| compound | case | method | remark | result |
|---|---|---|---|---|
| third intermediate in the aqueous cleavage of the Si-N bond of Si(OSiH3)(NH2)2-NHSiH3 (a cluster model of silicon oxynitride) by HF with HCl | 3 further explicit waters, etchant at 1 mol/L, its parts already together, associative path; at this point: adduct | ωB97M-V/SMD//B3LYP-D4 | - | Si(central)–N(leaving) Wiberg index 0.48; IAO charge on the central Si atom 1.81 e; q_IAO(leaving N) -0.94 e; Wiberg bond order of the new Si–F bond 0.51 |
| Ru(0001) (clean) | band of the C-H stretch of CH bonded to two C and N (2 modes per cell) at the reacting site after the step SiH3(NiPr2) → SiH3* + NiPr2*, 1.0 nm² supercell | rev-vdW-DF2 | the product may have lower forms | average length of the bonds undergoing the stretching vibration 1.127 Å |
| interstitial O near the interface of SiO2 on Si0.75Ge0.25(110) strained to Si | 0.6 Å into the Si0.75Ge0.25 from interface 1, bonded to 2 Si at charge 0, Fermi level at the VBM of Si0.75Ge0.25, against O2 molecules | r2SCAN | one site in one model; not checked against measurements | defect formation energy in charge state 0 -3.12 eV |
| O vacancy with added 2 H near the interface of SiO2 on 4H-SiC(11-20) | d_int = 0.6 Å (in a-SiO2, from interface #1) | HISS | one site in one model; one charge is only metastable; the passivant doesn't stay bonded at the defect; a nearby site is lower; a lower state of another sort isn't counted; the defect moves or rebonds away from this site; the same calculation in HSE06 missed its lab check | (+2/+1) charge transition level above the VBM of 4H-SiC -0.31 eV |